- m-hafnium dioxide, defect pair of oxygen-site carbon and hafnium-site tin (CO–SnHf), charge +1, spin 1/2, on the O site with 3 Hf at a mean 2.08 Å, about C1 symmetry, nucleus: Hf with 7 O at 2.04 to 2.25 Å, 3.07 Å from the atom with the most spin: r2SCAN on HSE06 geometries (remark: this charge is never the stable one; the isotropic part lacks core polarization) isotropic hyperfine coupling constant of ¹⁷⁷Hf 20.3 MHz, ¹⁷⁷Hf anisotropic hyperfine parameter b (A∥ = a + 2b) 1.40 MHz
- reaction Ru(dmbd)(CO)3* → Ru(CH3C(CH2)C(CH2)CH2)(CO)3* + H* on Al-terminated RuAl(100) precovered with 22.3 Ru per nm², 1.61 nm² cell, dmbd: 2,3-dimethylbutadiene: optB88-vdW//rev-vdW-DF2 (remark: the same calculation in rev-vdW-DF2 missed its lab check on clean surfaces' barriers; an adsorbed state may be short-lived; it may split as it lands; the search may have missed a lower arrangement of the layer) barrier height from the adsorbed reactant to the transition state 0.35 eV
- reaction RhCp(CO)2* + O* → Rh(cyclo[CCHCHCHCH])(CO)2* + OH* on Rh(211) precovered with 7.9 O per nm², 1.78 nm² cell: harmonic transition-state theory on r2SCAN+rVV10//rev-vdW-DF2 (remark: the same calculation in rev-vdW-DF2 missed its lab check on clean surfaces' barriers; the layer rearranges into a higher form than its reference, and a lower one may exist; an adsorbate's ring lies on the surface, and has nearly left its metal; the barrier may be too high, as the path starts above the reactants' lowest state; the slab's lower magnetic state isn't used; may be too fast, as any rise to the separated fragments isn't counted) log10(k$_f$/s⁻¹) at 200 °C, per site at unit coverages -4.0, log10(k$_f$/s⁻¹) at 300 °C, per site at unit coverages -0.9, log10(k$_f$/s⁻¹) at 400 °C, per site at unit coverages 1.2
- GaSb [F-43m], in uniaxial strain normal to (111), lateral lattice held: HSE06 on r2SCAN geometries (remark: on a coarse k-mesh that may miss the band edges) energy gap E$_g$ at the strain of maximum r2SCAN stress 0.00 eV
- amorphous Si4O5N2, reaction Si-N + H2 → Si-H + H-N of one molecule with one Si-N bond, at one 1.74 Å bond picked as typical, with the attacked Si bonded to 2 O and 2 N, and the leaving N to 3 Si at angles of 115° and 126° to the bond: r2SCAN+rVV10 (remark: this method missed its lab check on reaction energies; a learned potential made the glass) reaction energy relative to the gas-phase molecule and the pristine glass (negative = exothermic) 0.86 eV
- a-InGaZnO (In:Ga:Zn = 1:1:2), O atom (neighbours Zn at 1.96 Å (which has 3 O), Ga at 2.03 Å (3 O), In at 2.13 Å (5 O), Zn at 2.19 Å (4 O); 2.96 Å from the defect) at an O vacancy (charge 0; the missing O was bonded to 2 In, 1 Ga and 1 Zn; nearest metals Ga at 1.6 Å, In at 1.9 Å, Zn at 2.3 Å, In at 2.7 Å and Ga at 3.0 Å): LAK with a full core hole on r2SCAN geometries (remark: such values missed their lab check; a learned potential made the glass; includes a lasting rearrangement of the glass) O K-edge onset energy relative to that of the same atom in the defect-free cell -0.42 eV, shift in the center of gravity of the O K-edge absorption relative to the same atom without the defect -0.26 eV
- adsorbate-free Co (0001) facet, Ge atom (bonded to 4 Co of the surface) of reacted GeCl4 (split into Ge (on Co) and 4 × Cl (on Co)), coverage 1.19 per nm²: r2SCAN ΔSCF on r2SCAN+rVV10 geometries (remark: not checked against measurements; a 3p hole stands in for the 3d one; other products may be lower) XPS chemical shift of Ge 3d5/2 vs. Ge bonded to 4 Cl in GeCl$_4$(g) (adsorbate-free surface work function added) -5.97 eV, Ge 3d5/2 binding-energy shift excluding final-state relaxation, with the pre-adsorption surface work function added (reference: Ge bonded to 4 Cl in gas-phase GeCl$_4$) -2.49 eV, final-state (FS) term of the Ge 3d5/2 CLS (ref. Ge bound to 4 Cl in GeCl$_4$ gas, adsorbate-free surface WF added) -3.48 eV
- AlN, layered hexagonal, buckling suppressed by constraint, cation-site dopants Be (8.33%) and Ge (8.33%), stress-free, one quasi-random Al40Be4Ge4N48 cell: PBEsol (remark: not checked against measurements) relative energy with respect to the wurtzite phase 224.4 meV per formula unit
- hydroxylated α-Al2O3(0001), with 15.3 bridging OH per nm², reaction O-H* + (O)2Ti(OiPr)2* → (O)3Ti(OiPr)* + iPrOH (later ligand exchange; following O-H* + Ti(OiPr)4 → O-Ti(OiPr)3* + iPrOH and then O-H* + O-Ti(OiPr)3* → (O)2Ti(OiPr)2* + iPrOH; the grafted Ti is bonded to two O and one OH of the surface), 1.37 nm² cell: rev-vdW-DF2//r2SCAN+rVV10 (remark: r2SCAN+rVV10 missed its lab check on barriers) energy barrier from the path's initial state 0.33 eV, back-reaction barrier from the surface-bound products 0.11 eV, largest energy rise from any state to any later state along the reaction coordinate, including product desorption 0.68 eV
- CH* + O* → OH* + C* on the Ir(100) surface: harmonic transition-state theory on RPBE//rev-vdW-DF2 log10(k$_f$/s⁻¹) at 200 °C, per site at unit coverages -2.4, log10(k$_f$/s⁻¹) at 300 °C, per site at unit coverages 0.3, log10(k$_f$/s⁻¹) at 400 °C, per site at unit coverages 2.1, log10 of the site-normalized backward rate constant in s⁻¹ at unit coverages, 300 °C 0.9
- tetragonal (P42/nmc) HfO2 with La on 6.25% of the cation sites and compensating vacancies on 1.56% of the O sites, clamped to the polar phase's (111) plane at +2% biaxial strain, in its own lowest orientation, one quasi-random Hf30La2O63 cell: LDA (remark: the same calculation in r2SCAN+rVV10 missed its lab check; the tetragonal cell is distorted, and is tetragonal only on average) energy referenced to the polar Pca21 film 5.9 meV per formula unit
- bilayer of boron phosphide on MoSSe (Se-Mo-S from the bottom) sliding from AbA Bc to AbA Ca stacking, sites lettered from the bottom, anions in capitals, strained to a common lattice: rev-vdW-DF2 (remark: not checked against measurements; sensitive to the choice of valence shells) interlayer binding energy (in AbA Bc stacking) 22.70 meV/Å²